Computed values

1. diamond cubic silicon, Ru in an interstitial position, charge +1, spin 1/2, about D2d symmetry, nucleus: Si with 4 Si at 2.35 to 2.36 Å, 4.53 Å from the atom with the most spin, mean of 4 alike: DD-PBE0 on HSE06 geometries (remark: the isotropic part lacks core polarization) ²⁹Si isotropic hf coupling (Axx + Ayy + Azz)/3 -18.2 MHz, anisotropic ²⁹Si hyperfine constant b (A∥ = a + 2b) -2.26 MHz
2. 4H-silicon carbide, P–vacancy defect pair (P_Si–Va_Si), 4H polytype, charge -1, spin 1, on the hexagonal site of Si and the quasi-cubic site of Si, about Cs symmetry, nucleus: Si with 4 C at 1.83 to 1.92 Å, 1.83 Å from the atom with the most spin, mean of 2 alike: DFT-HSE06 (remark: the isotropic part lacks core polarization) ²⁹Si isotropic hf coupling (Axx + Ayy + Azz)/3 12.3 MHz, anisotropic ²⁹Si hyperfine constant b (A∥ = a + 2b) -0.78 MHz
3. β-silicon nitride, Ge–O defect pair (Ge_Si–O_i), charge -1, spin 1/2, about C1 symmetry, nucleus: Si with 4 N at 1.71 to 1.74 Å, 2.84 Å from the atom with the most spin: PBEsol on HSE06 geometries (remark: this charge is never the stable one; the isotropic part lacks core polarization) ²⁹Si isotropic hf coupling (Axx + Ayy + Azz)/3 2.03 MHz, anisotropic ²⁹Si hyperfine constant b (A∥ = a + 2b) -0.98 MHz